Calculated properties

Ca2Si2AsP2Br3 (space group Cm); PBE0 (remark: doubtful: it includes the strain energy of another functional's geometry); energy of mixing from Ca2Si2As3Br3 and Ca2Si2P3Br3 in the Cm structure: -1.398 meV/atom
Ca2Si2As2PBr3 (space group Cm); LDA (remark: doubtful: it includes the strain energy of another functional's geometry); energy of mixing from Ca2Si2As3Br3 and Ca2Si2P3Br3 in the Cm structure: 1.126 meV/atom